compound; space group; method; result
SbICl8; #8; optB86b-vdW; magnetic moment 0.00 μB/atom
Cu2CoO4; #160; r2SCAN+U; "density 6.02 g/cm³; energy above competing phases 51 meV/atom; states at Fermi level 0.25 per eV per atom"
full-Heusler Ba2AuSb; -; r2SCAN+rVV10; "shear modulus 19 GPa; Young's modulus 50 GPa"
K6LaSb3; #12; r2SCAN+rVV10; volume 41.2 Å³/atom